FeHCl$_{6}$ (C2/m), at p = 2 GPa by SCAN → largest atomic spin magnetic moment 2.464 Bohr magnetons
Cs$_{2}$AgAuCd$_{2}$Se$_{4}$ (C2/m) by r2SCAN → calculated band gap E$_{g}$ 2.19 eV